compound	space group	theory	result
Ni1 Si4 Ti3	Pm	PW91	density of states within about 0.2 eV of the Fermi level 0.488 states/eV per atom
body-centered cubic silver	-	PBE	density of states within about 0.2 eV of the Fermi level 0.288 states/eV per atom; mean Fermi velocity 13.72 10⁵ m/s